compound  symmetry  case  method  remark  electron effective mass m* [m₀]  experiment
In2O3  Pbcn  -  DFT (PBE)  -  0.12  In2O3 (cubic, Ia-3): electron mass 0.3 m_e
CsCl-type cesium auride  -  1 GPa  DFT (LDA)  -  0.22  -
monoclinic sodium hydroxide  -  (001)-plane biaxial strain: -2%  DFT (r2SCAN)  -  0.51  -
dicalcium silicate (Ca2SiO4)  No. 14  [100] axis strained uniaxially by -4.5%  DFT (PBEsol)  -  0.47  -
Pb2SiSe4  No. 14  +1.5% biaxial strain in (001), no Poisson relaxation  DFT (PBEsol)  doubtful: the result may have an error that comes from the set-up or the analysis  0.53  -
YIn2AlO6  No. 146  -  DFT (r2SCAN)  -  0.33  -
K5SnAs3  P21/c  +1% biaxial strain in the (001) plane  mBJ  -  0.39  -
cubic perovskite rubidium lead iodide  -  -  DFT (PBE)  -  0.15  -